DFT results

Within DFT-PBEsol, tetragonal aluminum phosphide in P42/mnm (uniaxial strain ∥ [001]: +1.5%) is found to have a ΔE vs. the undeformed cell of 1.775 meV/atom and a σ (uniaxial, tension positive) of 1.782 GPa.
AgIn3Sb2Te2 in P-4m2 (+1% biaxial strain in the (001) plane) was studied in GAM, where its ΔE vs. the undeformed cell equals 0.893 meV/atom and its ⟨σ∥⟩ (tension positive) equals 0.410 GPa.
Within DFT-PBEsol, monoclinic Ac2Cs2S3Se in Pm (uniaxial strain ∥ [100]: +1.6%) is found to have a ΔE vs. the undeformed cell of 1.417 meV/atom and a σ (uniaxial, tension positive) of 0.827 GPa.
tetragonal Ge2Si in I41/amd ((110) in-plane biaxial strain of +1%) was studied in DFT-r2SCAN, where its ΔE vs. the undeformed cell equals 1.909 meV/atom and its ⟨σ∥⟩ (tension positive) equals 1.524 GPa.
Within DFT (LDA), tetragonal beryllium sulfide in P42/mnm (under uniaxial strain of +1% in the [001] direction, other dimensions fixed) is found to have a ΔE vs. the undeformed cell of 0.858 meV/atom and a σ (uniaxial, tension positive) of 1.973 GPa.
monoclinic ordered PbSe0.8Te0.2 in C2/m (under uniaxial strain of +1.5% in the [001] direction, other dimensions fixed) was studied in DFT-r2SCAN, where its ΔE vs. the undeformed cell equals 1.498 meV/atom and its σ (uniaxial, tension positive) equals 1.042 GPa.
rhombohedral F6ScTl in R-3 (under uniaxial strain of +3.6% in the [0001] direction, other dimensions fixed) was studied in DFT-r2SCAN, where its ΔE vs. the undeformed cell equals 3.685 meV/atom and its σ (uniaxial, tension positive) equals 2.164 GPa.
monoclinic Ac4SSe3Te2 in Cm (uniaxial strain ∥ [010]: +1%) was studied in PET-MAD-S 1.6 (machine-learned potential), where its ΔE vs. the undeformed cell equals 0.596 meV/atom and its σ (uniaxial, tension positive) equals 0.405 GPa.